Computed values

Task: estimate the revTPSS result for a neutral selenium vacancy defect (VSe) (site 1 of 2) in sodium platinum selenide (NaPt2Se3) (P63mc, no. 186) (24-atom cell, from the pure elements) (remark: doubtful: it includes the strain energy of another functional's geometry).
Answer: energy of formation 2.72 eV

Task: estimate the revPBE result for a neutral oxygen vacancy defect (VO) (next to 3 Al) in aluminum tin oxide (Al4SnO8) (C2/m, no. 12) (26-atom cell, from the pure elements) (remark: doubtful: it includes the strain energy of another functional's geometry).
Answer: energy of formation 5.89 eV

Q: What does PET-OMat-S (machine-learned potential) give for a neutral hafnium-on-zirconium antisite defect (HfZr) (site 1 of 2) in hafnium zirconium oxide (HfZr3O8) (P-4m2, no. 115) (48-atom cell, from the pure elements)?
A: The energy of formation is -0.27 eV.

Q: What does PBEsol give for a neutral magnesium vacancy defect (VMg) in magnesium calcium oxide (MgCaO2) (R-3m, no. 166) (28-atom cell, from the pure elements)?
A: The energy of formation is 8.16 eV.

Q: What does PBEsol give for a neutral germanium-on-zinc antisite defect (GeZn) in kesterite Cu2GeTe4Zn (under +0.8% of biaxial strain in the (001) plane, 40-atom cell, from the pure elements)?
A: The energy of formation is 1.58 eV.

Task: estimate the PBE result for a neutral cobalt-on-tungsten antisite defect (CoW) in D019 Co3W (24-atom cell, Co-rich).
Answer: energy of formation 0.74 eV

Q: What does LDA give for a neutral tin-on-titanium antisite defect (SnTi) in barium titanium tin oxide (Ba2TiSnO6) (Amm2, no. 38) (40-atom cell, from the pure elements) (remark: doubtful: it includes the strain energy of another functional's geometry)?
A: The energy of formation is 4.52 eV.

Task: estimate the PBE result for a neutral sulfur vacancy defect (VS) (site 2 of 4) in InKP2S7 (C2, no. 5) (33-atom cell, from the pure elements).
Answer: energy of formation 0.90 eV

Q: What does LAK give for a neutral native sulfur interstitial (S_i) in scandium oxysulfide (P63/mmc, no. 194) (30-atom cell, from the pure elements) (remark: doubtful: it includes the strain energy of another functional's geometry)?
A: The energy of formation is 4.97 eV.

Task: estimate the rVV10 result for a neutral tin vacancy defect (VSn) in alpha-tin monoxide (under -0.75% of biaxial strain in the (001) plane, 32-atom cell, O-rich) (remark: doubtful: it includes the strain energy of another functional's geometry).
Answer: energy of formation -0.70 eV

Task: estimate the SevenNet-l3i5 (machine-learned potential) result for a neutral oxygen vacancy defect (VO) in a sheet of CaH2O2 (35-atom cell, from the pure elements).
Answer: energy of formation 4.21 eV

Q: What does r2SCAN give for a neutral native selenium interstitial (Se_i) in sodium selenate (Fddd, no. 70) (28-atom cell, from the pure elements) (remark: doubtful: it includes the strain energy of another functional's geometry)?
A: The energy of formation is 2.49 eV.